formula, symmetry, case, method, remark, result
AgCuHgPbSe4, I-4, -, DFT (PBEsol), "metallic, and in good metals electrons carry most of the heat; the lattice part leaves out scattering by electrons, so may be too high", "lowest zone-centre optic mode frequency (negative when imaginary) 30.05 cm⁻¹; mean κ_lat (T = 300 K) 1.259 W m-1 K-1; κL perpendicular to c at 300 K 1.347 W m-1 K-1; κL,c(300 K) 1.083 W m-1 K-1; κl,avg (300 K, no isotope scattering) 1.261 W m-1 K-1"
Cd₂Mg₂SSe₃, No. 38, -, DFT (r2SCAN), -, static dielectric constant 8.0
CaGa₂As₂, No. 166, -, PET-OMAD-S (machine-learned potential), without LO-TO splitting, maximum zone-center phonon frequency (no LO-TO splitting) 271 cm⁻¹
CaMgSi2N4, I-4, -, DFT (r2SCAN), without LO-TO splitting, maximum zone-center phonon frequency (no LO-TO splitting) 906 cm⁻¹
Mn₂FeSn, No. 216, -, hybrid DFT (HSE06), -, density of electronic states g(E) within roughly 0.2 eV on either side of the Fermi level 0.471 states/eV per atom; spin polarisation near the Fermi level -65.51 %; largest local spin magnetic moment μ_spin 4.281 Bohr magnetons
Rh₃Pt₃Au₂Zn₄, No. 139, -, DFT (r2SCAN), -, a-axis length 4.209 Å; cell length c 19.63 Å; density 14.80 g/cm^3; average nearest-neighbour interatomic distance 2.618 Å; shortest center-to-vertex distance in the Rh coordination polyhedron 2.575 Å; maximum first-shell Rh–neighbour separation r_max 3.026 Å
RbTlGe₂Cl₆, No. 146, -, DFT (PBEsol), without LO-TO splitting, maximum zone-center phonon frequency (no LO-TO splitting) 283 cm⁻¹
Ag₂In₂TeSe₃, No. 5, -, DFT (r2SCAN), -, CBM effective mass 0.06 m_0
MgHg3S4, I-42m, -, hybrid DFT (HSE06), -, enthalpy of formation -0.57 eV atom⁻¹
GeSn₉, No. 160, (0001) plane strained biaxially by +1.5%, DFT (PBEsol), without LO-TO splitting, maximum zone-center phonon frequency (no LO-TO splitting) 204 cm⁻¹
LiPd₂In, No. 225, -, HISS, -, lowest zone-centre optic mode frequency (negative when imaginary) 118.3 cm⁻¹
ScTlSnBr₆, No. 149, [11̄00] axis strained uniaxially by -0.75%, DFT (r2SCAN), -, "energy relative to the unstrained structure 0.059 meV per atom; uniaxial stress (+ tensile, − compressive) -0.068 GPa"
Zr₂Sn₂PtS₁₀, No. 164, -, rVV10, without LO-TO splitting, maximum zone-center phonon frequency (no LO-TO splitting) 340 cm⁻¹
ScAlN₂, No. 166, -, DFT (PBEsol), -, lowest zone-centre optic mode frequency (negative when imaginary) 217.2 cm⁻¹; ε∞ (isotropic average) 8.046; orientationally averaged refractive index in the long-wavelength limit 2.837; linear birefringence (e-ray index minus o-ray index) -0.026
ZnIn₃PTe₄, No. 1, -, DSH, -, calculated energy gap 1.75 eV
Lu2TiO5, Cmcm, -, DFT (PBEsol), -, enthalpy of formation -3.41 eV atom⁻¹
Na₂Hf₂O₅, No. 12, -, DFT (PBEsol), -, calculated energy gap 3.51 eV
InGaAl₂N₃P, No. 6, -, DFT (PBEsol), -, enthalpy of formation -0.47 eV atom⁻¹
In3AlN3Sb, Cm, -, DFT (r2SCAN), -, calculated energy gap 0.00 eV
Sc₂HfN, No. 71, (001) plane strained biaxially by +1.2%, DFT (r2SCAN), -, average volume per atom 18.4 Å³ per atom
LaAuGa2Al4, P4/mmm, -, hybrid DFT (HSE06), -, enthalpy of formation -0.54 eV atom⁻¹
Cs₃SO₄H, No. 215, -, mBEEF, -, enthalpy of formation -1.71 eV atom⁻¹
MgAu₂Al, No. 194, -, hybrid DFT (HSE06), -, elastic stiffness c33 175.6 GPa; elastic stiffness c44 43.55 GPa; Voigt-Reuss-Hill Poisson ratio ν_VRH 0.301; vL (polycrystal) 4.090 km/s; transverse elastic wave velocity in the polycrystal 2.184 km/s; θD from the mean sound velocity 277.3 K
K₂CoF₂Br₂, No. 12, -, PBEsol+DMFT, -, maximum long-time d-shell magnetic moment in the paramagnetic phase 2.950 Bohr magnetons; maximum equal-time d-shell moment 2.964 Bohr magnetons
ZrSn₂Se₄Te₂, No. 156, (0001) plane strained biaxially by -0.75%, rVV10, -, average volume per atom 28.5 Å³ per atom
Al3Ni2, Immm, "+2% biaxial strain in the (100) plane, other dimensions held", DFT (PBEsol), without LO-TO splitting, maximum zone-center phonon frequency (no LO-TO splitting) 336 cm⁻¹
AgIn₃As₂S₂, No. 115, -, hybrid DFT (HSE06), without LO-TO splitting, maximum zone-center phonon frequency (no LO-TO splitting) 292 cm⁻¹
RhAl₃, No. 223, -, DFT (LDA), -, calculated energy gap 0.00 eV
InGaSeTe, No. 156, (0001) plane strained biaxially by -0.5%, r²SCAN+D4+SOC, -, average volume per atom 30.1 Å³ per atom
CaMnF₆, No. 148, (0001) plane strained biaxially by +1%, r²SCAN+rVV10, doubtful: it relaxed to a cell whose proportions differ from the given one's by over 8%, calculated energy gap 3.58 eV
orthorhombic SnS, No. 62, under 4 GPa, DFT (r2SCAN), -, maximum first-shell Sn–neighbour separation r_max 2.635 Å; relative volume variation -10.55 %
Ga₆AlAsSb₆, No. 44, [100] axis strained uniaxially by -0.5%, DFT (r2SCAN), -, lowest zone-centre optic mode frequency (negative when imaginary) 40.84 cm⁻¹